1. GaAlAsSb in Pmm2, on the lattice of GaAlPSb: DFT-PBE lowest optical phonon at the zone centre (negative if imaginary) 62.49 cm⁻¹
2. monoclinic CuAl₃ in C2/m, +1.2% strain applied along the [100] axis: MACE-MPA-0 (machine-learned potential) lowest optical phonon at the zone centre (negative if imaginary) 68.12 cm⁻¹
3. ferroelectric LiTaO₃, (0001) in-plane biaxial strain of +2.4%: SevenNet-l3i5+D3(BJ) (machine-learned potential) lowest optical phonon at the zone centre (negative if imaginary) 125.3 cm⁻¹
4. PTaO4 in Cmmm: DFT-PBE lowest optical phonon at the zone centre (negative if imaginary) -467.3 cm⁻¹
5. Ba2SrTi3O9 in P4mm: rigid-ion Morse (force field) (remark: doubtful) lowest optical phonon at the zone centre (negative if imaginary) 101.7 cm⁻¹
6. α-Zr: ADP (force field) lowest optical phonon at the zone centre (negative if imaginary) 83.68 cm⁻¹
7. ZrTiS4 in P-3m1, +2% biaxial strain in the (0001) plane: SevenNet-0+D3(BJ) (machine-learned potential) lowest optical phonon at the zone centre (negative if imaginary) 31.75 cm⁻¹
8. hexagonal W₃MoS₈ in P-6m2: PBE+D3(BJ) lowest optical phonon at the zone centre (negative if imaginary) 21.45 cm⁻¹, mean electronic relative permittivity 11.89, long-wavelength refractive index (mean over directions) 3.449
9. monoclinic SnSi₃ in P2₁/m: DFT-PBEsol lowest optical phonon at the zone centre (negative if imaginary) 31.76 cm⁻¹
10. tetragonal CaCdBe₆S₈ in P-42m: MACE-MPA-0 (machine-learned potential) lowest optical phonon at the zone centre (negative if imaginary) 71.28 cm⁻¹
11. rhombohedral La₂NP in R-3m, (0001) in-plane biaxial strain of +1%: PET-OMAD-S (machine-learned potential) lowest optical phonon at the zone centre (negative if imaginary) -78.16 cm⁻¹
12. Ru: GFN1-xTB (tight binding) lowest optical phonon at the zone centre (negative if imaginary) 158.7 cm⁻¹
13. ZnHgTe2 in R3m, -2% biaxial strain in the (0001) plane: Stillinger-Weber (force field) lowest optical phonon at the zone centre (negative if imaginary) 46.41 cm⁻¹
14. Ge3Si in P-4m2, +1.5% uniaxial strain along [100]: DFT (LDA) lowest optical phonon at the zone centre (negative if imaginary) 89.94 cm⁻¹
15. trigonal WTiSSe₃ in P3m1: GFN1-xTB (tight binding) lowest optical phonon at the zone centre (negative if imaginary) 11.68 cm⁻¹
16. orthorhombic TaReMo₂P₄ in Pmm2: MACE-MPA-0 (machine-learned potential) lowest optical phonon at the zone centre (negative if imaginary) 63.22 cm⁻¹